Calculated properties

crystal, space group, case, functional, remark, result
"Sr and Zr co-doped wurtzite AlN (8.33% and 8.33% of cation sites, respectively)", -, "fully relaxed, one Al40Sr4Zr4N48 SQS, uniform switching through the layered hexagonal (P6_3/mmc) structure", LDA, not checked against measurements, activation barrier for ferroelectric switching 216.5 meV per formula unit; energy difference between the reversed and initial states at fixed dopant positions 24.4 meV per formula unit; Psp (half the switching charge along c) 123.9 μC cm⁻²
Ir(100) with adsorbed Ir(CH2CHCH2)(CO)3, -, -, detailed balance with unit sticking on RPBE//rev-vdW-DF2, the same calculation in rev-vdW-DF2 missed its lab check on binding energies, log10 k_des (s⁻¹) at 200 °C -11.7; log10 k_des (s⁻¹) at 300 °C -6.2; log10 k_des (s⁻¹) at 400 °C -2.4
missing oxygen atom near the interface of o-Hf0.5Zr0.5O2(100) on a-SiO2, -, at a depth of 5.7 Å in amorphous SiO2 from interface 1, HISS, one site in one model; includes a wider rearrangement of the stack; the same calculation in HSE06 missed its lab check, CTL (+2/0) relative to the o-Hf0.5Zr0.5O2 VBM 3.80 eV
zinc-blende AsIn, -, "Gd_In defect, neutral, defect concentration 1 × 10²⁰ cm⁻³", r²SCAN + T-matrix and Boltzmann transport, this method missed its lab check; the host's gap nearly or wholly closes in this functional, average phonon-defect scattering rate at 0.5 THz due to the mass difference only 0.0095 ns⁻¹; average phonon-defect scattering rate at 1 THz due to the mass difference only 0.36 ns⁻¹; average phonon-defect scattering rate at 1.5 THz due to the mass difference only 7.6 ns⁻¹; average phonon-defect scattering rate at 2 THz due to the mass difference only 4.0 ns⁻¹
Al2O3/4H-SiC(0001) stack, -, O atom (bonded to 4 Al at 1.84 to 2.20 Å; 4.3 Å from the defect's centre; 3.1 Å into the amorphous Al2O3 from the interface at the Si face (0001) of 4H-SiC) at an O vacancy (charge +2; 5.3 Å into the amorphous Al2O3 from the interface at the C face (000-1) of 4H-SiC) in a stack, PBEsol ΔSCF on HSE06 geometries, atoms' shifts narrowly missed their lab check; one small model of the interface; includes a wider rearrangement of the stack; not converged with the cell's size, "O 1s core-electron binding energy shift (ΔCEBE), zeroed at the interior average of the amorphous Al2O3 film without the defect 0.26 eV; initial-state component of the O 1s binding-energy shift, referenced to the average peak position inside the pristine a-Al2O3 0.60 eV"
monoclinic O2Zr, "P21/c, No. 14", "C_O-Sr_Zr, charge +1, spin 1/2, on the O site with 3 Zr at a mean 2.09 Å, about C1 symmetry, nucleus: O with 1 C at 1.44 Å and 4 Zr at 2.24 to 2.71 Å, 1.44 Å from the atom with the most spin", r²SCAN on HSE06 geometries, this charge is never the stable one, eQV_zz/h at the ¹⁷O nucleus -6.48 MHz; Voronoi spin population of the atom 0.060 electrons
bare Al(111), -, "band of the Al-Mo stretch of Mo bonded to four Al and four Cl (mixed with the motion of the slab's own bonds; Al-Cl stretch of Cl bonded to Al and Mo; one mode per cell) at the reacting site after the step MoCl5 → MoCl4* + Cl*, 1.1 nm² cell", r²SCAN+rVV10, the product may have lower forms, mean length of the bonds involved in the stretch 2.582 angstrom; Cartesian IFC between the bonded atoms in the bond direction 5.1 eV/Å²; assigned motion's contribution to the vibrational band 43 %
Sb2Te3, R-3m, "tetradymite structure, in tension along [2-1-10], other stresses relaxed", r²SCAN+rVV10, past the first instability in r2SCAN+rVV10, d_min(Sb–Te) at peak stress (neighbor pairs of the unstrained lattice) 2.96 angstrom; max. Sb-Te interatomic distance at max. stress (zero-strain neighbor list) 3.35 angstrom
rock-salt MgO, -, "N_O-H_i, charge -1, spin 1/2, about Cs symmetry, nucleus: Mg with 1 H at 1.85 Å, 1 N at 2.03 Å and 5 O at 2.09 to 2.26 Å, 1.85 Å from the atom with the most spin", r²SCAN on HSE06 geometries, this charge is never the stable one; the isotropic part lacks core polarization, isotropic hyperfine constant a(²⁵Mg) -0.33 MHz; axial component b of the ²⁵Mg hyperfine tensor (A∥ = A_iso + 2b) -0.78 MHz
rutile O2Ti, "P42/mnm, No. 136", "Rh_Ti defect, charge +1, spin 1, about Cs symmetry, nucleus: Ti with 6 O at 1.92 to 2.04 Å, 2.99 Å from the atom with the most spin, mean of 2 alike", r²SCAN on HSE06 geometries, not checked against measurements, ⁴⁷Ti quadrupolar coupling constant -21.1 MHz
α-Al2O3, "R-3c, No. 167", "C_Al-Ge_Al, charge +1, spin 1/2, about C3 symmetry, nucleus: Ge with 6 O at 1.85 to 1.93 Å, part of the defect, 3.6 Å from the atom with the most spin", DD-PBE0 on HSE06 geometries, the isotropic part lacks core polarization, ⁷³Ge Fermi contact hyperfine interaction -0.39 MHz; b(⁷³Ge) (hyperfine tensor with A∥ = a + 2b) -0.04 MHz
the transition state of the gas-phase ligand exchange SiH2I2 + SiH(CH3)3 → SiH3I + SiI(CH3)3, -, singlet path, ωB97X-D3(BJ), -, r(Si–I) for the bond being broken 2.85 angstrom; order of the breaking silicon-iodine bond from Mayer analysis 0.53; r(Si–H) for the bond being broken 1.76 angstrom; order of the breaking silicon-hydrogen bond from Mayer analysis 0.32; bond-forming Si···H distance 1.52 angstrom; Mayer bond order of the developing silicon–hydrogen bond 0.59
perfluorobutadiene adsorbate on clean Ta(110), -, "coverage 0.81 per nm², reacted: split into 4 × F (on Ta) and C4F2 (on Ta), 4 C-F bonds opened", vdW-DF2, the same calculation in r2SCAN+rVV10 missed its lab check; other products may be lower, "ΔE_ads, reactive, from the gas phase (exothermic < 0) -13.59 eV"
CSi, "P63mc, No. 186", "Sn_Si at the Si core of the basal-plane 90° Shockley partial dislocation, 4H polytype, Burgers vector 1/3⟨1-100⟩, line along ⟨11-20⟩, glide plane (0001), core structure: glide set, with the single-period reconstruction, one defect per 12.3 Å of line", HSE06 on r²SCAN geometries, the same calculation in r2SCAN missed its lab check in Si, "Eb to the dislocation (q = 0, Eb > 0 attractive) 0.79 eV"
interstitial H near the interface of Al2O3 on cation-terminated In0.5Ga0.5As(001), -, "4.3 Å into the In0.5Ga0.5As from interface 1, the upper cation-terminated (001) face of In0.5Ga0.5As against Al2O3, bonded to 1 As at charge +1, bonded to 1 Ga at charge -1", HISS, one site in one model; its depth differs with its charge; the same calculation in HSE06 missed its lab check, "Hubbard U of the defect level, U_eff, with q = 0 as the middle charge state -0.69 eV"
a Ga dangling bond (backed by two As and one O) with added OH near the interface of Al2O3 on Ga-terminated GaAs(001), -, "0.5 Å into the GaAs from interface 2, the lower cation-terminated (001) face of GaAs against Al2O3", HISS, "one site in one model; the site was built around H, so may be tight; a lower structure may be missing; not checked against measurements", "Eb (positive if bound) relative to an isolated OH radical at fixed charge 0 4.29 eV; OH binding energy (positive = bound), free-radical reference, Fermi level at the top of the GaAs valence band 3.25 eV; energy released on binding a free OH radical, Fermi level at the middle of the GaAs band gap 4.06 eV; E_bind (> 0 for bound) with respect to free OH•, EF at CBM(GaAs) 4.01 eV"
"hydrogen-occupied oxygen vacancy (one H) in a-In-Ga-Sn-O, metal atomic ratio In:Ga:Sn = 4:1:1", -, "sample of 11 electron-trapping sites, Fermi energy at the conduction band edge", r²SCAN, a learned potential made the glass; not checked against measurements, fraction of sites with thermodynamically stable charge state +1 100 %
clean Si(001)-(2×1) surface, -, "band of the twist of SiH2 bonded to two Ge (one mode per cell) at the reacting site after the step SiH2(g) → SiH2* (at neighbouring atoms of two dimers in one row (bare Ge and bare Ge)), cell covering 2.4 square nanometres", r²SCAN+rVV10, not checked against measurements; the product may have lower forms, surface-normal component of the infrared intensity per cell 0.0 km/mol
MoP, P-6m2, "B trapped at a vacancy of P, B next to 6 Mo, including the vacancy's formation, B taken from α-rhombohedral B, removed P referred to the pure element", r²SCAN+rVV10 on rescaled r²SCAN geometries, not checked against measurements, heat of solution without zero-point correction 1.27 eV
"O-site vacancy in amorphous quaternary In–Ga–Zn–O, In:Ga:Zn = 3:1:1", -, "N = 168 atoms, sample 6", HSE06 (relaxed in HSE06) + transition-state theory with r²SCAN prefactors, a learned potential made the glass; not checked against measurements, "Arrhenius pre-exponential of the diffusivity as log10(D0 in cm²/s), q = +2, T = 100–400 °C 0.4"
Si_Al point defect close to the interface of amorphous Al2O3 on amorphous SiO2, -, "layer: amorphous Al2O3, distance from interface 2: 0.1 Å, bonded atoms: 4 O", HSE06, one site in one model; one charge is only metastable; the glass itself may hold the carrier; this method missed its lab check, (+1/0) charge transition level above the VBM of amorphous Al2O3 5.56 eV; depth of the (+1/0) defect level below the conduction band edge of amorphous Al2O3 -0.12 eV; (+1/0) charge transition level above the VBM of amorphous SiO2 6.04 eV; depth of the (+1/0) defect level below the conduction band edge of amorphous SiO2 1.43 eV
the aqueous oxidation of the Si-H bond of SiH2(OH)-H by peracetic acid, -, "3 further explicit waters, etchant at 1 mol/L, multistep oxidation", LC-ωPBE-D3(BJ)/SMD//B3LYP-D4, this method missed its lab check, "ΔG‡(25 °C, largest rise from reactants or any earlier minimum) 114.8 kJ/mol; base-10 logarithm of the per-bond Eyring rate in s⁻¹ at 25 °C and an etchant concentration of 1 mol L⁻¹ -7.3"
SiHCl3 adsorbed on the clean InP(110) surface, -, "adsorbed without dissociation, 0.68/nm²", HSE06-D3//r²SCAN+rVV10, "the same calculation in r2SCAN+rVV10 missed its lab check; at best metastable, as a reacted form is lower in r2SCAN+rVV10", E_ads (negative for stable adsorption) -0.82 eV
rutile SnO2, P42/mnm, "Ir on Sn's site, charge +1, spin 1, about D2h symmetry, nucleus: Ir with 6 O at 1.94 to 1.97 Å, part of the defect and with the most spin", PBEsol on HSE06 geometries, "transition-metal guests' couplings missed their lab check; the orbital term is left out, and may be large; the isotropic part lacks core polarization", anisotropic ¹⁹³Ir hyperfine constant b (A∥ = a + 2b) 9.65 MHz
indium gallium arsenide (InGaAs2), -, "In primary knock-on atom (PKA), CuAu-ordered zinc blende, PKA bonded to 4 As, 144-atom supercell, 0 K, recoil ≈3° off [111], 2° from the nearest bond direction, impact parameter 0.1 Å to the As atom 2.6 Å ahead", r²SCAN molecular dynamics, not checked against measurements, stored energy of the relaxed damage for a recoil energy of 10.9 eV 5.51 eV; stored energy of the relaxed damage for a recoil energy of 11.9 eV 5.52 eV
H-free amorphous silicon oxycarbide with 9 at.% C (Si42C10O64 model), -, "reaction Si-O + CH3OH → Si-OCH3 + H-O of one molecule with one Si-O bond, pre-reaction complex at one 1.67 Å bond chosen for a low-energy transition state, attacked Si bonded to 4 O, leaving O bonded to 2 Si, Si–O–Si angle 158°", r²SCAN+rVV10, the glass is a bond-switching model; other bonds change too, Bader charge on Si at the site of attack 3.25 e; Bader charge q(O) of the leaving atom -1.63 e; net Bader charge on the reacting molecule's O -1.30 e; partial charge (Bader) on the transferred H 0.68 e
clean monoclinic HfO2 (-111) surface, -, "reaction SiH3(NiPr2) → SiH3* + NiPr2* (dissociative adsorption), calculated in a cell of 1.31 square nanometers", r²SCAN+rVV10, -, final length of the Si-O bond formed in the reaction 1.65 angstrom; final length of the N-Hf bond formed in the reaction 2.16 angstrom
"F-covered Ru(10-10) at a coverage of 26.2 F atoms/nm², starting from the clean surface", -, "reaction F(g) → F(surface), simulation cell with a 0.92 nm² cross-section parallel to the surface", rev-vdW-DF2//r²SCAN+rVV10, "r2SCAN+rVV10 missed its lab check; a rebuilt layer, which a real surface needn't reach; its electronic state is in doubt; r2SCAN+rVV10's magnetism here may be an artefact", mean energy of reaction for building up this coverage from zero -3.60 eV
zinc-blende GeSi, -, "Ni_Si defect, an ordered alloy, charge +1, spin 1/2, about C3v symmetry, nucleus: Ge with 4 Si at 2.40 Å, 6.04 Å from the atom with the most spin, mean of 3 alike", r²SCAN on HSE06 geometries, sensitive to the k-mesh; the isotropic part lacks core polarization, ⁷³Ge Fermi contact hyperfine interaction -6.19 MHz; b(⁷³Ge) (hyperfine tensor with A∥ = a + 2b) -1.61 MHz
uncoated RuO2(110) substrate, -, "ordered monolayer of C6H6O (R-OH → RO* + H*, R = phenyl, H* on a surface anion), 2.55 × 10¹⁴ molecules/cm², 1 per cell", BEEF-vdW on rev-vdW-DF2 geometries, not checked against measurements; r2SCAN+rVV10's magnetism here may be an artefact, work function of the surface without the monolayer 5.78 eV
amorphous In-Ga-Zn oxide (In:Ga:Zn = 1:2:1), -, "Zn atom (bonded to 4 O; 3.70 Å from the defect) at interstitial H (charge -1; as H on metal; nearest metals Ga at 1.5 Å, Zn at 2.3 Å, Ga at 3.1 Å, Ga at 3.2 Å and Ga at 3.2 Å)", LAK on r²SCAN geometries, such values missed their lab check; a learned potential made the glass; usually not the lowest form at this charge, ⁶⁷Zn quadrupolar coupling constant C_Q 19.8 MHz
intermetallic Os2Al3, "I4/mmm, No. 139", -, r²SCAN, not checked against measurements, bulk ballistic G/A along [1-1-1] (T = 300 K) 0.300 ×10¹⁵ S/m²